1. tetragonal rutile O2Sn, point defect Ca_Sn, spin-1/2 center with charge -1, near-Cs symmetry: r2SCAN on HSE06 geometries net spin on all the Ca atoms -0.01 electrons, net spin on all the O atoms 1.03 electrons, net spin on all the Sn atoms -0.02 electrons